DFT results

Formula  Symmetry  Case  Method  Remark  Result
Ca<sub>3</sub>NiCu  #11  -  r2SCAN  -  calculated band gap E<sub>g</sub> 0.0 eV
CaCl2  P42/mnm  (101) surface, 13.9 Å film  r²SCAN+D3(BJ)  -  electron affinity (EA) 1.8 eV
Na<sub>2</sub>SrO<sub>2</sub>  #164  Y substitutional on Sr (Y<sub>Sr</sub>), 1 of 6 replaced  r²SCAN-L  doubtful: it includes the strain energy of another functional's geometry  substitution energy E<sub>sub</sub> 0.0 eV
Ba<sub>6</sub>In<sub>4</sub>O<sub>10</sub>TeSe  #139  -  r²SCAN0  doubtful: it includes the strain energy of another functional's geometry  E<sub>mix</sub> (ref. Ba<sub>3</sub>In<sub>2</sub>O<sub>5</sub>Se and Ba<sub>3</sub>In<sub>2</sub>O<sub>5</sub>Te, both P4/mmm) 3.232 meV per atom
UPd2S4  C2/c  -  HSE12s  doubtful  calculated maximum gap around the Fermi energy 1.618 eV
GeS<sub>2</sub> (germanium(IV) sulfide)  #122  Ni substitutional on Ge (Ni<sub>Ge</sub>), 1 of 10 replaced  r2SCAN  -  total magnetization of the cell 1.999 μ_B; largest atomic spin magnetic moment 0.937 μ_B
RhPdBi<sub>4</sub>  #123  -  HSE12s  -  calculated band gap E<sub>g</sub> 0.0 eV
YAu3  Pmmn  -  r2SCAN  -  D(E) averaged from about 0.4 eV below to about 0.4 eV above E<sub>F</sub> 0.329 states/eV per atom
Ti<sub>4</sub>SnTe<sub>8</sub>  #119  neutral Ti-on-Te antisite (Ti<sub>Te</sub>) (3-fold site), relative to the pure elements, supercell of 26 atoms  TM  doubtful: it includes the strain energy of another functional's geometry  E<sub>f</sub> 3.6 eV
Te2As2Se  R-3m  sheet, 2 layers  HSE03  -  calculated smallest direct gap 1.066 eV
VGaO<sub>3</sub>(010) surface  #63  18.1 Å slab  r2SCAN  not the ground state; doubtful: the cells may be in different spin or electronic states, so their differences needn't come from the stated change  surface energy 1.1 J/m^2
KNa2P  Pmmn  -  HSE12  -  calculated smallest direct gap 1.082 eV
Ta<sub>5</sub>Mo<sub>2</sub>  -  slab cut parallel to the (0001) plane, ~13 Å thick ({111} of the parent cubic lattice), outermost Ta replaced by W  PBEsol  -  WF 4.2 eV
HfIrCuAl  #216  -  PET-OMAD-S (machine-learned potential)  -  lowest Γ-point phonon frequency excluding acoustic modes (imaginary reported as negative) 96.78 1/cm
HfZr<sub>2</sub>Ti<sub>3</sub>Sn<sub>3</sub>  #38  -  WC  -  D(E) averaged from about 0.4 eV below to about 0.4 eV above E<sub>F</sub> 0.780 states/eV per atom
ordered W<sub>0.875</sub>Mo<sub>0.125</sub>  #166  -  PBEsol  -  D(E) averaged from about 0.4 eV below to about 0.4 eV above E<sub>F</sub> 0.559 states/eV per atom
In2Al3P3As2  Imm2  (010) surface, 8.1 Å film  r²SCAN+D3(BJ)-ATM  -  electron affinity (EA) 4.1 eV
BaAg2SiSe2Te2  C2  (100) surface, 14.7 Å film  HSE06  -  surface energy 0.2 J/m^2
NaLiTe  P4/nmm  (100) surface, 13.4 Å film  rMS-RPBEl  doubtful: it includes the strain energy of another functional's geometry  surface energy 0.3 J/m^2
La<sub>4</sub>InGe  #11  -  HISS  -  D(E) averaged from about 0.4 eV below to about 0.4 eV above E<sub>F</sub> 0.781 states/eV per atom
YTi2Ir2  -  (100) film, about 8 Å thick (on the ordered crystal's own axes), with Rh for the outermost Ir  r2SCAN  -  D(E) averaged from about 0.2 eV below to about 0.2 eV above E<sub>F</sub> 0.874 states/eV per atom; spin polarization P close to the Fermi level 29.48 %; largest atomic spin magnetic moment 0.696 μ_B
BaPd<sub>2</sub>Ge(11-20) surface  #166  4.4 Å slab  PET-OMAD-S (machine-learned potential)  -  surface energy 0.9 J/m^2
ordered Mg<sub>0.8</sub>Cd<sub>0.2</sub>Te  #8  neutral Mg vacancy defect (Vac<sub>Mg</sub>) (site 4 of 4), relative to the pure elements, supercell of 30 atoms  PBEsol+D3(BJ)  doubtful: it includes the strain energy of another functional's geometry  E<sub>f</sub> 4.2 eV
ScTa<sub>2</sub>Ru(100) surface  #71  9.5 Å slab  r2SCAN  -  D(E) averaged from about 0.2 eV below to about 0.2 eV above E<sub>F</sub> 1.002 states/eV per atom
Y<sub>6</sub>C<sub>2</sub>PS<sub>3</sub>(010) surface  #12  5.6 Å slab  r²SCAN+SOC  -  WF 2.6 eV
TaReS<sub>4</sub>  #2  Cl substitutional on S (Cl<sub>S</sub>) (site 3 of 4), 1 of 24 replaced  HSE06+D3(BJ)  -  substitution energy E<sub>sub</sub> -0.2 eV
ZrSbSe  Immm  (100) surface, 9.4 Å film  LDA  -  D(E) averaged from about 0.2 eV below to about 0.2 eV above E<sub>F</sub> 0.199 states/eV per atom
Ba<sub>2</sub>Sc<sub>2</sub>O<sub>2</sub>Te<sub>3</sub>  #12  -  r2SCAN  -  E<sub>form</sub> -2.4 eV per atom
Ta<sub>2</sub>Mn<sub>3</sub>Ge  #166  Mo substitutional on Ta (Mo<sub>Ta</sub>), 1 of 8 replaced  r2SCAN  -  lattice parameter a 4.887 Å; lattice constant c 11.99 Å; mean distance between the dopant and its 16 nearest neighbours 2.889 Å; relative variation of the volume per atom -0.966 %
PdTeI<sub>2</sub>  #11  -  rev-vdW-DF2  doubtful: this method may have relaxed the cell to another structure than the given one  D(E) averaged from about 0.2 eV below to about 0.2 eV above E<sub>F</sub> 0.113 states/eV per atom
Hf<sub>2</sub>In<sub>4</sub>Ga  #127  neutral Ga self-interstitial (Ga<sub>i</sub>), 28-atom host supercell  PBEsol  doubtful  real part of the complex refractive index at 589 nm 3.814
BaSiF6  R-3m  (11-20) surface, 10.8 Å film  HSEsol+SOC  -  electron affinity (EA) 1.1 eV